First-principles data

InSc₂N₃ in P4/nmm, tetragonal was studied in DFT-HSE06, where its calculated energy band gap equals 1.28 eV.